Calculated properties

We ran r2SCAN+U on Li4PuO4 (C2/m) and found that its net magnetization is 0.00 μB/atom.

We ran r2SCAN+rVV10 on Tl2SrUSe4 (P2/m) and found that its net magnetization is 0.00 μB/atom.